First-principles data

According to rev-vdW-DF2, NiI adsorbed on the NiSi (010) facet terminated by nickel and silicon (b axis shortest, c axis longest) has a shortest Ni–Si bond length between adsorbate and surface of 2.19 angstrom, a shortest nickel-nickel bond from adsorbate to surface of 2.48 angstrom, a shortest I–Ni bond length between adsorbate and surface of 2.70 angstrom and a length of the Ni–I bond in the adsorbed state of 2.52 angstrom.
According to scalar-relativistic Hartree-Fock, the yttrium–bismuth neutral-atom pair in isolation (lowest electronic state found, spin-unrestricted) (remark: unlike r2SCAN's) has a 2M_S at R = 0.35 Å of 2, a 2M_S at R = 0.4 Å of 4 and a 2M_S at R = 1.8 Å of 2.
At the harmonic transition-state theory on RPBE//rev-vdW-DF2 level, the AlH(CH3)2F* + TiF3* ⟶ Ti(CH3)F3* + AlH(CH3)F* step at the Al-terminated γ-TiAl (110) slab (remark: may include the slab's own magnetism; the barrier may be too low, as DFT didn't follow the whole path) shows a log10 k_fwd (s⁻¹ per site, unit coverages) at 200 °C of 1.3, a log10 k_fwd (s⁻¹ per site, unit coverages) at 300 °C of 2.9 and a log10 k_fwd (s⁻¹ per site, unit coverages) at 400 °C of 4.1.
At the r²SCAN+rVV10//rev-vdW-DF2 level, CH3C(CH2)OH* dissociation to CH3C(CH)OH* + H* at the (111) surface of rhodium (remark: not checked against measurements; the slab's lower magnetic state isn't used) shows a reaction energy relative to isolated adsorbed species, without coadsorbate interactions of -0.28 eV.
At the r²SCAN+rVV10 level, a shorted capacitor of wurtzite Al0.67Sc0.33N (0001) between Ir-ended IrAl(001) electrodes (8 cation planes thick, ordered alloy with zigzag chains of the rarer cation, CsCl-type IrAl strained to fit the film, abrupt single-domain model, planes counted from the interface that the polarization points away from) (remark: not checked against measurements; the electrode is strained by up to 5.7%) shows an out-of-plane polar shift between the cation and anion sublattices at cation layer 1 of 0.44 angstrom, an out-of-plane polar shift between the cation and anion sublattices at cation layer 2 of 0.49 angstrom, an out-of-plane polar shift between the cation and anion sublattices at cation layer 3 of 0.49 angstrom, an out-of-plane polar shift between the cation and anion sublattices at cation layer 4 of 0.49 angstrom, an out-of-plane polar shift between the cation and anion sublattices at cation layer 5 of 0.49 angstrom and an out-of-plane polar shift between the cation and anion sublattices at cation layer 6 of 0.49 angstrom.
According to r2SCAN meta-GGA, Cu2ScAl in Fm-3m (r2SCAN structure) has a ρ₀λ product (constant mean free path approximation) of 12.4 ×10⁻¹⁶ Ω m².
At the LAK level, Al on Ti's site in a stack of monoclinic ZrO2(010) between TiN(001) electrodes (in the electrode's outer plane at interface 1, at a site bonded to 5 N + 1 O, 9.2×10¹³ per cm²) (remark: one site in one model; not checked against measurements) shows an E_f(E_F = electrode Fermi level) vs. fcc Al and hcp Ti of 1.45 eV.
According to ωB97M-V//r²SCAN+rVV10, the reaction Hf(hfac)2* + 2 F* → HfF2(hfac)2(g) at the added Hf atom (originally bonded to 6 F) on HfF4(100) with an extra HfF4 formula unit (1.52 nm² cell) (remark: not checked against measurements) has a ΔE_des of the etch product of 2.92 eV.